{"compound": "AgCo2Ir2Ni", "space_group": "Amm2, #38", "method": "SevenNet-0 (machine-learned potential)", "formation energy [eV per atom]": 0.24}
{"compound": "CFe2MnSc", "space_group": "P4/mmm, #123", "method": "DFT-r2SCAN", "remark": "doubtful", "formation energy [eV per atom]": -0.06}
{"compound": "Cl5CuNa4", "space_group": "R3m, #160", "method": "DFT-PBEsol", "formation energy [eV per atom]": -1.45}
{"compound": "VPO5 (oxovanadium(V) phosphate)", "space_group": "P4/nmm, #129", "system": "initial structure: P4/n", "experiment": "VPO5 (phase not stated): formation enthalpy = -1658.5 kJ/mol (298 K)", "method": "DFT (LDA)", "remark": "doubtful: it includes the strain energy of another functional's geometry", "formation energy [eV per atom]": -2.57}
{"compound": "Fe3MnP4", "space_group": "Pmm2, #25", "method": "PET-OMat-S (machine-learned potential)", "formation energy [eV per atom]": -0.22}
{"compound": "S3Se3Y2Zr2", "space_group": "Pm, #6", "method": "DFT-r2SCAN", "formation energy [eV per atom]": -1.91}
{"compound": "BeCd3Te4", "space_group": "P-4m2, #115", "method": "DFT-r2SCAN", "formation energy [eV per atom]": -0.49}
{"compound": "VFeRhPt", "space_group": "Pmmm", "method": "DFT (LDA)", "remark": "doubtful", "formation energy [eV per atom]": -0.38}
{"compound": "C5H5NS3", "space_group": "P-1, #2", "method": "r2SCAN+D3(BJ)", "formation energy [eV per atom]": 0.01}
{"compound": "In3TiSn2O6", "space_group": "C2/m", "system": "C2/m order with 56% unlike pairs", "method": "DFT-r2SCAN", "formation energy [eV per atom]": -1.55}
{"compound": "Al3C4Mo", "space_group": "R-3m, #166", "method": "DFT-HSE06", "formation energy [eV per atom]": 0.35}
{"compound": "Hg2Zn5S4Se3", "space_group": "R3m", "method": "DFT-r2SCAN", "formation energy [eV per atom]": -0.67}
{"compound": "YTaGa", "space_group": "P4/nmm", "method": "DFT-r2SCAN", "formation energy [eV per atom]": -0.44}
{"compound": "Cl6KLiMn", "space_group": "P312, #149", "method": "SCAN+rVV10", "remark": "doubtful: it includes the strain energy of another functional's geometry", "formation energy [eV per atom]": -1.65}
{"compound": "Fe2Pt7", "space_group": "P-62m, #189", "method": "PET-OMat-S (machine-learned potential)", "formation energy [eV per atom]": -0.12}
{"compound": "S7Se3SnZr4", "space_group": "P3m1, #156", "method": "PET-OMAD-S+D3(BJ) (machine-learned potential)", "formation energy [eV per atom]": -1.37}